DFT results

| crystal | symmetry | case | functional | remark | result |
|---|---|---|---|---|---|
| amorphous 4:1:1 indium-gallium-zinc oxide | - | O atom (bonded to 2 In and 1 Ga; 3.32 Å from the defect) at an O vacancy (charge 0; the missing O was bonded to 4 In; nearest metals In at 1.6 Å, In at 1.9 Å, In at 2.0 Å, In at 2.7 Å and In at 3.6 Å) | DFT-r2SCAN | such values missed their lab check; a learned potential made the glass | quadrupole coupling C_Q of ¹⁷O 5.21 MHz; field-gradient asymmetry η 0.13 |
| otherwise clean Si0.5Ge0.5(001)-2×1, strained to the lattice of Si (−2.0%) | - | reaction SnH2* → SnH* + H* (decomposition of an adsorbed fragment; the group's H moves to a surface Ge atom that is bonded to its site) bridging neighbouring atoms of two dimers in one row (Si and Si), 2.36 nm² cell | r²SCAN+rVV10 | a state with two lone dangling bonds may have a lower, spin-polarized form; one random arrangement of the alloy | zero-point correction to the reaction energy 0.00 eV |
| Pd diffusion along the coincidence interface between Cu (111) and the N-terminated (0001) face of WC-type TaN | - | matched at 4:3 surface cells, rotated by 30°, TaN strained by -0.6% and -0.6% | RPBE | the same calculation in r2SCAN missed its lab check; an idealized interface | activation energy including any defect formation (along [-101]) 1.06 eV; activation energy including any defect formation (along [1-21]) 1.06 eV; activation energy in the easiest direction minus the bulk's -0.76 eV; activation energy in the easiest direction minus the bulk's, plus the segregation energy -0.80 eV |
| amorphous In-Ga mixed oxide with a molar In-to-Ga ratio of 3:1 | - | O atom (bonded to 2 In and 1 Ga at 1.83 to 2.17 Å), defect-free, quenched sample 6 | DFT-r2SCAN | such values missed their lab check; a learned potential made the glass | quadrupole coupling C_Q of ¹⁷O 4.98 MHz; field-gradient asymmetry η 0.54 |
| tetragonal zirconium(IV) silicate (ZrSiO4) | #141 | N–F complex (NO–FO), in its lowest form at each charge | DFT-HSE06 | not checked against measurements | change in formation energy at a hydrostatic volume change of -1.5% (charge 0) 68 meV; change in formation energy at a hydrostatic volume change of +1.5% (charge 0) -69 meV; change in formation energy at -2% biaxial strain in the (001) plane (charge 0) 101 meV; change in formation energy at +2% biaxial strain in the (001) plane (charge 0) -102 meV; change in formation energy at -1% strain under uniaxial stress along [100] in the most favourable orientation (charge 0) -1 meV; change in formation energy at +1% strain under uniaxial stress along [100] in the most favourable orientation (charge 0) -50 meV |
| the reaction AlH(CH3)2* → AlH(CH3)* + CH3* on Al-terminated γ-TiAl(110) precovered with 3.7 CH3CH(CH3)O per nm² | - | 1.37 nm² cell | optB88-vdW//rev-vdW-DF2 | the same calculation in rev-vdW-DF2 missed its lab check on clean surfaces' barriers; an adsorbed state may be short-lived; the layer rearranges into a higher form than its reference, and a lower one may exist; the search may have missed a lower arrangement of the layer; the barrier may be far too high, as the top wasn't joined to the reactant; no saddle, as the path falls straight to the products; further bonds break past the saddle | energy of the proposed path's top above the adsorbed reactant 0.96 eV |
| (0001)-oriented β-Si3N4 capped with F and NH at respective areal densities of 6.0 and 6.0 per nm² | - | etch step (*N)2SiF2 + FNO(g) → (*N)SiF3 + *N(NO) (FNO breaking the Si-N back bond; once the site has reacted with 1 HF; the site also has a dative bond to *NH2), 1.50 nm² cell | HSE06-D3(BJ)//r²SCAN+rVV10 | not checked against measurements; other bonds change too | reaction energy (from the separated reactants to the product, at the best site found) -0.72 eV |
| monolayer WS2 | - | etch step F2(g) → 2 F (together on 1 S) (F2 breaking its F-F bond), 1.39 nm² cell | r²SCAN+rVV10 | its k-points omit Γ, so the gap may be too wide | highest occupied level of the slab (before the step, relative to vacuum) -6.01 eV; lowest unoccupied level of the slab (before the step, relative to vacuum) -3.90 eV |
| an As vacancy near the interface of HfO2 on Ga-terminated GaAs(001) | - | 4.7 Å into the GaAs from interface 1, the upper cation-terminated (001) face of GaAs against HfO2, at a site bonded to 4 Ga, Fermi level at the VBM of GaAs, against grey As | HISS | one site in one model; the defect moves or rebonds away from this site; not converged with the cell's size; not checked against measurements | formation energy (charge -2) 6.65 eV |
| the reaction CH3CH2OH* → CH3CH2O* + H* on Ru(0001) precovered with 2.9 PF3 per nm² | - | 1.02 nm² cell | rev-vdW-DF2 | not checked against measurements | reaction energy (each species adsorbed separately) -0.61 eV |
| hexagonal titanium aluminum nitride Ti2AlN | #194 | interstitial F diffusion | r²SCAN+rVV10 on rescaled r²SCAN geometries | not checked against measurements | migration barrier for diffusion within the (001) plane (without zero-point energy) 1.21 eV; migration barrier for diffusion within the (001) plane (with zero-point energy from r2SCAN) 1.19 eV |
| gas-phase conversion of Ru(NH2)Cl3 to Ru(NH2)2Cl2 via protonolysis by NH3 with release of HCl | - | - | ωB97M-V//ωB97X-D3(BJ) | this method missed its lab check on activation energies; the saddle lies below the separated products | activation enthalpy at 298 K (from separated reactants, singlet path) 1.6 kJ/mol |
| gas-phase silylation Rh(Me-amd)(CO)2 + Si2H6 → Rh(SiH3)(CO)2 + SiH3N(C(CH3)(NCH3))(CH3) | - | Me-amd: N,N'-dimethylacetamidinate | ωB97X-D3(BJ) | - | transition-state entropy at 298 K and 1 bar (relative to the separated reactants, singlet path, step 1 of 2) -174.9 J/(mol K); zero-point contribution to the transition-state enthalpy (relative to the separated reactants, singlet path, step 1 of 2) 5.8 kJ/mol |
| zinc-blende InP | F-43m | Sr on In's site, charge -1, no free-carrier scattering, 1e20 defects/cm³ | PBEsol (partly with r²SCAN force constants) + T-matrix and Boltzmann transport | the same calculation in r2SCAN missed its lab check on dopants that give free carriers | lattice thermal conductivity at 300 K (with only the defect's mass change) 43.7 W/(m K) |
| tetragonal niobium nitride Nb4N3 | #139 | vacancy-assisted Au migration, on Nb's site, paired with a vacancy of Nb | PBEsol on r²SCAN geometries | not checked against measurements; a lower resting form in this method isn't counted; activation energies built on it missed their lab check | migration barrier (within the (001) plane) 3.75 eV; upper bound on the migration barrier (in all three dimensions) 4.78 eV; top of the highest hop in which the guest moves (above the lowest guest-vacancy pair) 1.93 eV |
| amorphous InGaZnO4 (cooled at 3 K/ps) | - | Ga atom (with a share of the trapped electrons; neighbours O at 1.83 and 1.90 Å; H at 1.65 Å; nearest metal In at 2.86 Å; 1.37 Å from the defect) at an O vacancy with one H 2.3 Å away (charge -1; as H on metal; the missing O was bonded to 2 In and 1 Ga; the metals nearest to the vacant site are Ga at 1.4 Å, In at 1.8 Å, In at 2.2 Å, Ga at 3.3 Å and Zn at 3.5 Å) | r²SCAN ΔSCF | not checked against measurements; a learned potential made the glass; metals trap two of the electrons, and in HSE06 such forms are almost never as stable as charge +1; without the cell's charged background, about 0.2 eV higher per unit of positive charge | core-level Ga 2p binding-energy shift (relative to its element's mean in the defect-free film) -0.39 eV |
| alpha-quartz silicon(IV) oxide | #154 | substitutional S impurity at the O site (SO) | DD-RSH-CAM | the carriers may be the host's own; a charge may not be stable; the host's gap may be too wide | transition level above valence band (+3/+2) 1.66 eV; transition level below conduction band (+3/+2) 9.30 eV; transition level above valence band (+2/+1) 2.66 eV |
| CuAu-ordered GaAlAs2 | - | substitutional Ni impurity at the Ga site (NiGa), an ordered alloy | DFT-r2SCAN | - | Bader charge of the Ni atom (defect charge 0) 0.39 e; Bader charge of the Ni atom (defect charge -1) 0.39 e; Bader charge of the Ni atom (defect charge -2) 0.21 e |
| bare, distorted (100) surface of cubic TaN | - | N atom (bonded to H, C and Si, and to Ta of the surface; one of 2 alike) of intact adsorbed SiH2(NHtBu)2, coverage 0.65 per nm² | r²SCAN on r²SCAN+rVV10 geometries | the thin slab distorts; the surface is metastable, as it has a lower form; the hole is probably overscreened in this small cell | Bader charge of N (with the core hole, counting its charge) -1.37 e; adsorbate's gain of Bader electrons with the core hole (which overstates the charge transfer) 0.50 |
| Sr-Si co-doped wurtzite GaN with 25% Sr and 25% Si on the cation sites | - | stress-free, one quasi-random Ga24Sr12Si12N48 cell, single domain | r²SCAN+rVV10 | this method missed its lab check; functionals disagree widely | piezoelectric constant d33 2.4 pm/V; piezoelectric constant d33,f of a clamped film (along c) 1.41 pm/V |
| amorphous 2:1:3 indium-gallium-zinc oxide | - | O atom (bonded to 1 In and 3 Zn; 2.53 Å from the defect) at an O vacancy holding one H (charge -1; as H on metal; the missing O was bonded to 2 In and 2 Zn; nearest metals Zn at 1.5 Å, In at 1.7 Å, Zn at 2.1 Å, In at 2.5 Å and In at 3.5 Å) | DFT-r2SCAN | not checked against measurements; a learned potential made the glass; it may ionize in a larger cell; metals trap two of the electrons, and in HSE06 such forms are almost never as stable as charge +1; without the cell's charged background, about 0.2 eV higher per unit of positive charge; with the core hole its sign may differ | initial-state O 1s binding-energy shift (relative to its element's mean in the defect-free film) 0.37 eV; initial-state O 1s binding-energy shift (relative to the same atom without the defect) 0.00 eV |
| Sn(NMe2)4 adsorbed on bare GaN(10-10) | - | coverage 1.01 per nm², intact | r²SCAN+rVV10 | not checked against measurements | adsorption energy (negative if bound) -4.74 eV |
| amorphous In-Ga-Zn oxide (In:Ga:Zn = 1:3:2) | - | O atom (bonded to 1 In and 2 Ga; to 1 In, 2 Ga and 1 Zn without the defect; 2.46 Å from the defect) at interstitial H (charge -1; as H on metal; nearest metals In at 1.9 Å, Ga at 1.9 Å, Zn at 2.0 Å, Ga at 3.1 Å and Ga at 3.3 Å) | LAK on r²SCAN geometries | such values missed their lab check; a learned potential made the glass; usually not the lowest form at this charge | quadrupole coupling C_Q of ¹⁷O 4.85 MHz |
| bixbyite diindium trioxide | #206 | H–C complex (H_i–C_O), charge 0, spin 1/2, about C1 symmetry, nucleus: In with 5 O at 2.14 to 2.26 Å and 1 C at 2.20 Å, 2.2 Å from the atom with the most spin | DD-PBE0 on HSE06 geometries | this charge is never the stable one | quadrupole coupling eQVzz/h of ¹¹⁵In -283 MHz; net spin on the atom (in its Voronoi cell) 0.014 electrons |